First-principles data

Within transition-state theory on rev-vdW-DF2//r2SCAN+rVV10, the reaction SiH(NMe2)3 → Si(NMe2)3* + H* (SiH(NMe2)3 = tris(dimethylamino)silane) at a full inhibitor layer of butanethiol (bound by BuSH → C4H9S* + ½ H2; 5.7 per nm²), less one molecule per cell, on pristine Ru(0001) (cell footprint 1.57 nm², gas pressure set to 10 Pa) (remark: not checked against measurements; a higher saddle may lie on the way; assumes that the H is carried off; with estimated vibrations) is found to have a log10 of the net turnover frequency in s⁻¹ at 150 °C, neglecting competing reactions of -35.4, a log10 of the net turnover frequency in s⁻¹ at 250 °C, neglecting competing reactions of -29.4 and a log10 of the net turnover frequency in s⁻¹ at 350 °C, neglecting competing reactions of -25.3.
The reaction Ru(EtCp)2 → C14H17Ru* + H* (by C-H scission, with the H going to the surface's O; Ru(EtCp)2 = bis(ethylcyclopentadienyl)ruthenium) on Mo(110) with a (2×1) overlayer of 0.5 ML O in threefold hollow sites (cell footprint 1.12 nm², gas pressure set to 10 Pa) was studied in transition-state theory on optB88-vdW//r2SCAN+rVV10 (remark: r2SCAN+rVV10 missed its lab check on sticking probabilities; crowded by its periodic images; the product can fall back, so it assumes a further step that takes 1 s; with estimated vibrations), where its log10 of the net turnover frequency in s⁻¹ at 150 °C, neglecting competing reactions equals -3.6, its log10 of the net turnover frequency in s⁻¹ at 250 °C, neglecting competing reactions equals -5.5, its log10 of the net turnover frequency in s⁻¹ at 350 °C, neglecting competing reactions equals -6.9 and its log10 of the net turnover frequency in s⁻¹ at 450 °C, neglecting competing reactions equals -7.9.
Within transition-state theory on HSE06-D3(BJ)//r2SCAN+rVV10, the reaction HfCl4 → HfCl3* + Cl* at a full inhibitor layer of 1,2,4-triazole (bound by triazole + OH* → C2H2N3* + H2O; 4.2 per nm²), less one molecule per cell, on amorphous HfO2 with 6.7 OH per nm² (1.19 nm² cell, gas at 10 Pa) (remark: not checked against measurements; an unconfirmed saddle; one patch of a glass that a learned potential made; the product can fall back, so it assumes a further step that takes 1 s; with estimated vibrations) is found to have a log10 of the net turnover frequency in s⁻¹ at 150 °C, neglecting competing reactions of -0.1, a log10 of the net turnover frequency in s⁻¹ at 250 °C, neglecting competing reactions of 0.4 and a log10 of the net turnover frequency in s⁻¹ at 350 °C, neglecting competing reactions of -0.9.
Within transition-state theory on r2SCAN+rVV10, the reaction RuCpEt(CO)2 → Ru(C5H5)(CO)2* + Et* (RuCpEt(CO)2 = dicarbonyl(cyclopentadienyl)(ethyl)ruthenium) on pristine Cu(111) (cell footprint 0.88 nm², gas pressure set to 10 Pa) (remark: this method missed its lab check on sticking probabilities; a lower path may exist; the product can fall back, so it assumes a further step that takes 1 s; the saddle may be that of another motion) is found to have a log10 of the net turnover frequency in s⁻¹ at 150 °C, neglecting competing reactions of -1.5, a log10 of the net turnover frequency in s⁻¹ at 250 °C, neglecting competing reactions of -1.3, a log10 of the net turnover frequency in s⁻¹ at 350 °C, neglecting competing reactions of -1.1 and a log10 of the net turnover frequency in s⁻¹ at 450 °C, neglecting competing reactions of -1.5.
Within transition-state theory on rev-vdW-DF2//r2SCAN+rVV10, the reaction MoO2Cl2 → MoO2Cl* + Cl* at a full inhibitor layer of isopropanol (bound by iPrOH → C3H7O* + ½ H2; 5.0 per nm²) on TiN(100) (clean surface) (cell footprint 1.78 nm², gas pressure set to 10 Pa) (remark: not checked against measurements; from a constrained structure, not a true saddle; its electronic state is in doubt; the adsorbed precursor is ionized, so this holds only at about one per cell; the product can fall back, so it assumes a further step that takes 1 s; the top may be a constrained point on the way into the layer; with estimated vibrations) is found to have a log10 of the net turnover frequency in s⁻¹ at 250 °C, neglecting competing reactions of -12.7, a log10 of the net turnover frequency in s⁻¹ at 400 °C, neglecting competing reactions of -13.0 and a log10 of the net turnover frequency in s⁻¹ at 550 °C, neglecting competing reactions of -13.2.
The reaction [C8H17O3P]H* + MoO2Cl2 → [C8H17O3P]MoO2Cl* + HCl at a full inhibitor layer of octylphosphonic acid (bound by OctPO3H2 + OH* → PC8H18O3* + H2O; 4.1 per nm²) on amorphous SiO2 surface bearing 4.1 OH groups per nm² (cell footprint 1.45 nm², gas pressure set to 10 Pa) was studied in transition-state theory on optB88-vdW//r2SCAN+rVV10 (remark: not checked against measurements; a chelated product may be lower; an unconfirmed saddle; one patch of a glass that a learned potential made; the separated products may be too high; the slab has a lower form; with estimated vibrations), where its log10 of the net turnover frequency in s⁻¹ at 250 °C, neglecting competing reactions equals -5.4, its log10 of the net turnover frequency in s⁻¹ at 400 °C, neglecting competing reactions equals -3.9 and its log10 of the net turnover frequency in s⁻¹ at 550 °C, neglecting competing reactions equals -3.2.
The reaction N-H* + Si(NCO)4 → N-Si(NCO)3* + HNCO on amorphous Si3N4 with 4.3 NH2 and 4.3 NH per nm² (1.16 nm² cell, gas at 10 Pa) was studied in transition-state theory on optB88-vdW//r2SCAN+rVV10 (remark: r2SCAN+rVV10 missed its lab check on sticking probabilities; its edge-sharing tetrahedra may be unusually reactive; one patch of a glass that a learned potential made; the slab has a lower form), where its log10 of the net turnover frequency in s⁻¹ at 150 °C, neglecting competing reactions equals 2.8, its log10 of the net turnover frequency in s⁻¹ at 250 °C, neglecting competing reactions equals 1.4, its log10 of the net turnover frequency in s⁻¹ at 350 °C, neglecting competing reactions equals 0.5 and its log10 of the net turnover frequency in s⁻¹ at 450 °C, neglecting competing reactions equals -0.1.
The reaction MoCl5 → MoCl4* + Cl* at a full inhibitor layer of 1-octanethiol (bound by OctSH → C8H17S* + ½ H2; 6.1 per nm²) on bare W(110) (1.48 nm² cell, gas at 10 Pa) was studied in transition-state theory on r2SCAN+rVV10 (remark: not checked against measurements; from a constrained structure, not a true saddle; the adsorbed precursor is ionized, so this holds only at about one per cell; the final products' energy is unknown; the top may be a constrained point on the way into the layer; with estimated vibrations), where its log10 of the net turnover frequency in s⁻¹ at 250 °C, neglecting competing reactions equals -38.9, its log10 of the net turnover frequency in s⁻¹ at 400 °C, neglecting competing reactions equals -30.5 and its log10 of the net turnover frequency in s⁻¹ at 550 °C, neglecting competing reactions equals -25.2.